DFT results

the gas-phase reaction As(OMe)3 → As(OMe)2 + OMe by a collision-limit estimate on PBE0-D3(BJ) (remark: not checked against measurements) -> log10 of an upper bound on the high-pressure rate constant in s⁻¹ (200 °C) -14.6, log10 of an upper bound on the high-pressure rate constant in s⁻¹ (300 °C) -8.8, log10 of an upper bound on the high-pressure rate constant in s⁻¹ (400 °C) -4.6
gas-phase reaction W(iBu)Cl5 → WCl5 + iBu by a collision-limit estimate on r2SCAN-D4//PBE0-D3(BJ) (remark: not checked against measurements; spin-orbit coupling is treated only roughly; at the collision or kT/h limit) -> log10 of an upper bound on the high-pressure rate constant in s⁻¹ (400 °C) 13.1
gas-phase reaction GaH2F → GaHF + H by a collision-limit estimate on CCSD(T)//PBE0-D3(BJ) (remark: not checked against measurements) -> log10 of an upper bound on the high-pressure rate constant in s⁻¹ (200 °C) -20.1, log10 of an upper bound on the high-pressure rate constant in s⁻¹ (300 °C) -13.6, log10 of an upper bound on the high-pressure rate constant in s⁻¹ (400 °C) -9.1
gas-phase reaction Si(allyl)(NMe2)3 → Si(NMe2)3 + allyl by a collision-limit estimate on PBE0-D3(BJ) (remark: not checked against measurements) -> log10 of an upper bound on the high-pressure rate constant in s⁻¹ (200 °C) -12.9, log10 of an upper bound on the high-pressure rate constant in s⁻¹ (300 °C) -7.2, log10 of an upper bound on the high-pressure rate constant in s⁻¹ (400 °C) -3.1